Simulation summary

When the (213) facet of Pt1 Zn3 (I4/mmm) is calculated with DFT (r2SCAN), the surface energy per unit area is 1.3 J/m².

When Ba2 S3 (I41md) is calculated with r²SCAN+rVV10, the shear modulus is 18 GPa and the Young's modulus (Y) is 46 GPa.

We ran Boltzmann equation in r²SCAN+rVV10 on Li1 O8 V3 (P21/m) and found that its mean relative spectral width of the phonon modes at 300 K from Boltzmann transport theory at the r²SCAN level is 32.00 %.

When Bi4 S1 Te5 (R-3m) (temperature: 300) is calculated with Boltzmann equation in r²SCAN+rVV10, the κ_l,avg (300 K, phonon BTE, r2SCAN) is 1.49 W/m-K, the mean relative spectral width of the phonon modes at 300 K from Boltzmann transport theory at the r²SCAN level is 2.81 % and the fractional contribution of intermode tunnelling to κ_ph at T = 300 K from the phonon Boltzmann equation in r2SCAN is 10.41 %.